Calculations on a single Mo adatom on Al(111) with Ti in a quarter of its top layer with r2SCAN+rVV10 (remark: the added element's arrangement is assumed) yield a nearest-neighbour distance to Ti at the preferred adsorption site of 2.19 angstrom, an adatom height at the lowest-energy site, relative to the outermost atom of the clean surface of 1.58 angstrom and an abs(μ$_{spin}$) on the adatom (Hirshfeld, lowest site) of 0.40 μB.